DFT results

Formula; Space group; Theory; Remark; Mixing enthalpy with respect to P4/nmm ZrTiAg and P4/nmm ZrTiCu [meV atom⁻¹]
intermetallic Zr₄Ti₄Cu₃Ag; I4mm; GGA-PBEsol; doubtful: the cell and its end members may not have kept one structure; 10.48